Computed values

r2SCAN-D4//ωB97X-D3(BJ) gives gaseous InCl2(OPh) (name: dichloro(phenoxo)indium) (remark: not checked against measurements) a vertical ionization energy of 8.32 eV, an AIE of 7.83 eV, an EA_v of 1.17 eV, an EA (adiabatic) of 2.64 eV and a vertical detachment energy of the anion of 3.41 eV.

r2SCAN-D4//ωB97X-D3(BJ) predicts that gaseous AsHMe (name: hydrido(methyl)arsenic) (remark: not checked against measurements) has a vertical ionization energy of 8.77 eV, an EA_v of 0.76 eV, an EA (adiabatic) of 0.83 eV and a vertical detachment energy of the anion of 0.83 eV.

CCSD(T)//ωB97X-D3(BJ) predicts that gaseous RuH2Cl (name: chlorodihydridoruthenium) (remark: not checked against measurements; a species has a lower, rearranged form) has a vertical ionization energy of 8.74 eV, an EA_v of 1.51 eV and an EA (adiabatic) of 2.40 eV.

CCSD(T)//ωB97X-D3(BJ) gives gaseous AlMeCl (name: chloro(methyl)aluminium) (remark: not checked against measurements) a vertical ionization energy of 7.82 eV, an EA_v of 1.21 eV, an EA (adiabatic) of 1.59 eV and a vertical detachment energy of the anion of 1.94 eV.